Calculated properties

Task: estimate the r²SCAN result for Nb4RhPt3 in P4/mmm.
Answer: bare Drude plasma energy 6.25 eV, lowest principal unscreened plasma frequency 5.18 eV, lowest plasmon energy ħω_pl 13.30 eV, quasi-static Q_LSPR (−ε_1/ε_2) at 633 nm 0.21, total solar absorptance of an opaque surface 35 % and light transmittance τ_v of a 10 nm layer 14 %

Task: estimate the r²SCAN result for tetragonal Cu3Ag4 intermetallic in I4mm, #107.
Answer: bare Drude plasma energy 8.52 eV, lowest principal unscreened plasma frequency 8.08 eV, quasi-static Q_LSPR (−ε_1/ε_2) at 633 nm 4.1, total solar absorptance of an opaque surface 15 %, light transmittance τ_v of a 10 nm layer 51 % and width of the energy range where the principal components of Re ε differ in sign 0.00 eV

Task: estimate the r²SCAN result for Co3Ir2 in C2/m.
Answer: bare Drude plasma energy 5.31 eV, lowest principal unscreened plasma frequency 4.81 eV, quasi-static Q_LSPR (−ε_1/ε_2) at 633 nm 0.13, total solar absorptance of an opaque surface 31 %, light transmittance τ_v of a 10 nm layer 13 % and width of the energy range where the principal components of Re ε differ in sign 0.00 eV

Q: What does r²SCAN give for tetragonal Mg5Rh2AgBi2 intermetallic in P4/mbm, #127?
A: The bare Drude plasma energy is 4.51 eV, the lowest principal unscreened plasma frequency is 3.95 eV, the lowest plasmon energy ħω_pl is 11.74 eV, the quasi-static Q_LSPR (−ε_1/ε_2) at 633 nm is 0.56, the total solar absorptance of an opaque surface is 29 % and the light transmittance τ_v of a 10 nm layer is 22 %.

Q: What does r²SCAN give for monoclinic YMg11Ag intermetallic in C2/m, #12?
A: The bare Drude plasma energy is 4.44 eV, the lowest principal unscreened plasma frequency is 4.03 eV, the lowest plasmon energy ħω_pl is 10.72 eV, the quasi-static Q_LSPR (−ε_1/ε_2) at 633 nm is 0.80, the total solar absorptance of an opaque surface is 24 % and the light transmittance τ_v of a 10 nm layer is 18 %.

Task: estimate the r²SCAN result for tetragonal Rh2ZnIn intermetallic in P4/mmm, #123.
Answer: bare Drude plasma energy 5.54 eV, lowest plasmon energy ħω_pl 12.95 eV, quasi-static Q_LSPR (−ε_1/ε_2) at 633 nm 0.01, total solar absorptance of an opaque surface 43 %, light transmittance τ_v of a 10 nm layer 25 % and width of the energy range where the principal components of Re ε differ in sign 0.00 eV

Task: estimate the r²SCAN result for hexagonal Mg2CuIn intermetallic in P63/mmc, #194.
Answer: bare Drude plasma energy 5.55 eV, lowest principal unscreened plasma frequency 4.31 eV, lowest plasmon energy ħω_pl 12.18 eV, quasi-static Q_LSPR (−ε_1/ε_2) at 633 nm 0.19, total solar absorptance of an opaque surface 31 % and light transmittance τ_v of a 10 nm layer 9 %

Task: estimate the r²SCAN result for tetragonal manganese platinum arsenide MnPt5As in P4/mmm, #123.
Answer: bare Drude plasma energy 4.92 eV, lowest principal unscreened plasma frequency 4.82 eV, lowest plasmon energy ħω_pl 22.39 eV, quasi-static Q_LSPR (−ε_1/ε_2) at 633 nm 0.12, total solar absorptance of an opaque surface 38 % and light transmittance τ_v of a 10 nm layer 15 %

Task: estimate the r²SCAN+rVV10 result for tetragonal yttrium bismuth telluride Y5BiTe4 in I4/mmm, #139.
Answer: bare Drude plasma energy 4.96 eV, lowest principal unscreened plasma frequency 4.54 eV, lowest plasmon energy ħω_pl 15.80 eV, total solar absorptance of an opaque surface 51 %, light transmittance τ_v of a 10 nm layer 67 % and width of the energy range where the principal components of Re ε differ in sign 0.00 eV

Q: What does r²SCAN give for hexagonal LaFeNi3Cu intermetallic in P-6m2, #187?
A: The bare Drude plasma energy is 4.06 eV, the lowest principal unscreened plasma frequency is 3.39 eV, the lowest plasmon energy ħω_pl is 9.23 eV, the quasi-static Q_LSPR (−ε_1/ε_2) at 633 nm is 0.34, the total solar absorptance of an opaque surface is 38 % and the light transmittance τ_v of a 10 nm layer is 22 %.

Task: estimate the r²SCAN result for Sc2AlSnC in P4/mmm.
Answer: bare Drude plasma energy 4.21 eV, lowest principal unscreened plasma frequency 4.12 eV, lowest plasmon energy ħω_pl 16.21 eV, total solar absorptance of an opaque surface 49 %, light transmittance τ_v of a 10 nm layer 25 % and width of the energy range where the principal components of Re ε differ in sign 0.00 eV

Q: What does r²SCAN give for BaGa7 in C2/m?
A: The bare Drude plasma energy is 4.69 eV, the lowest principal unscreened plasma frequency is 3.63 eV, the lowest plasmon energy ħω_pl is 12.14 eV, the quasi-static Q_LSPR (−ε_1/ε_2) at 633 nm is 0.35, the total solar absorptance of an opaque surface is 30 % and the light transmittance τ_v of a 10 nm layer is 13 %.